Crystal  System  Functional  Remark  Result
O vacancy near the interface of monoclinic-phase HfO2(001) on an amorphous SiO2 layer  6.0 Å into the amorphous SiO2 from interface 1, total charge 0, reaction: Si-Si + HCl → Si-Cl + H-Si  RPBE  one path at one site in one model; not checked against measurements  energy of the transition state with respect to the neutral site plus free HCl 2.26 eV; E_FS − E(site⁰) − E(HCl, gas) 0.46 eV
an O vacancy near the interface of SiO2 on Si0.75Ge0.25(001) strained to Si  0.9 Å into the Si0.75Ge0.25 from interface 1, total charge 0, reaction: Si-Si + HCl → Si-Cl + H-Si  RPBE  one path at one site in one model; an end point may not be fully relaxed; more than one step, with one saddle converged; not checked against measurements  energy of the transition state with respect to the neutral site plus free HCl 1.92 eV